Calculated properties

Q: What does SCAN+rVV10 give for Mn₁₀B₄GaGe in I422, No. 97?
A: The theoretical energy gap is 0.00 eV.

Task: estimate the DFT-HSE06 result for a (010) thin film of NaGaO₂ (about 7 Å thick, with Ag for the outermost Na).
Answer: E_vac − E_VBM 6.87 eV

Task: estimate the DFT (LDA) result for a substitutional Ag impurity at the In site in fluorite-type AuIn₂ (1 in 16) (remark: doubtful: it includes the strain energy of another functional's geometry).
Answer: energy of substitution 0.58 eV

Task: estimate the DFT-PBEsol result for LaBi₃In₄O₁₂ in Pm, No. 6.
Answer: m_e* 0.97 m_e

Task: estimate the DFT-r2SCAN result for a neutral Hg-on-Rb antisite in Rb2PdHg2Cl8 in C2/m (26-atom cell).
Answer: total magnetic moment per cell 1 Bohr magnetons and maximum site-projected spin moment 0.458 Bohr magnetons

Task: estimate the MACE-MPA-0 (machine-learned potential) result for W₄Cr₅ in I4/mmm, No. 139.
Answer: bulk modulus B_0 296 GPa

Q: What does HISS give for VRu₃(0001) in P6₃/mmc, No. 194 (8.4 Å film)?
A: The theoretical energy gap is 0.00 eV.

Q: What does DFT-r2SCAN give for neutral antisite Rh on the Pt sublattice in YRhPtSi₂ in I4̄m2, No. 119 (25-atom cell, from the pure elements)?
A: The energy of formation is -0.23 eV.

Task: estimate the DFT-PBEsol result for the (001) surface of Ni5Cu4 in I4/mmm (5.2 Å film) (remark: doubtful).
Answer: magnetization M 0.31 μ_B/atom

Q: What does DFT-r2SCAN give for Ca₂ZrO₄ in Pbam, No. 55?
A: The theoretical energy gap is 4.37 eV.

Q: What does PBEsol+D3 give for a substitutional I impurity at the Te site (4-fold site) in CsAlTe₂ in C2, No. 5 (1 in 16)?
A: The total magnetic moment per cell is 1 Bohr magnetons and the maximum site-projected spin moment is 0.181 Bohr magnetons.

Q: What does r2SCAN+rVV10+SOC give for Pd₇Au₅(100) in C2/m, No. 12 (19.2 Å film)?
A: The N(E) within ~0.2 eV of E_F is 1.158 states/eV per atom.